tantalum(V) nitride (Ta3N5) (Cmcm, No. 63), Ru replacing Ta (RuTa), on the 8f site with 6 N neighbours at a mean 2.09 Å; r²SCAN (remark: the spin is unsure); Ru local moment for q = 0 (PAW sphere): 1.87 μB; Ru local moment for q = -1 (PAW sphere): 1.38 μB; Ru local moment for q = -2 (PAW sphere): 0.74 μB
YAG (Y3Al5O12) (Ia-3d), Ru on Y's site; r²SCAN (remark: the spin is unsure); Ru local moment for q = -2 (PAW sphere): 0.95 μB